First-principles data

DFT (r2SCAN) predicts that Y3BS6 (Cmc21, #36) has an electron DOS mass m_de of 1.7 mₑ, an effective density of states in the conduction band at 300 K of 5.5e+19 cm^-3, an energy separation to the next conduction band of 0.52 eV, a hole effective mass of 1.7 mₑ, a m_h* (DOS) of 3.8 mₑ and an effective density of states in the valence band at 300 K of 1.9e+20 cm^-3.
r2SCAN+U predicts that Sr3LaV2O8 (Amm2, #38) has a B_0 of 144 GPa.
DFT (r2SCAN) gives Ti4CuZn5 (P4/mmm, #123) an unscreened Drude plasma energy of 4.63 eV, a minimum unscreened ħω_p over polarizations of 3.22 eV, a lowest plasmon energy of 14.93 eV, a localised surface plasmon Q factor (−ε_1/ε_2) for 633 nm light of 0.01, a fraction of incident sunlight absorbed by an opaque specimen of 42 % and a T_vis of a 10 nm film of 27 %.
DFT (r2SCAN) gives AgTeO3 (P21/c, #14) an average volume per atom of 14 A^3/atom.